First-principles data

Compound & Symmetry & Method & Calculated band gap E_g [eV] \\
\hline
CuCrSe2 & #156 & r2SCAN & 0.2 \\
Bi3CuO4Br2 & #38 & r2SCANh & 0.8 \\
KTlAu2I4 & I422 & HSE06 & 3.5 \\
UO2Cl & #11 & r2SCAN+rVV10 & 0.9 \\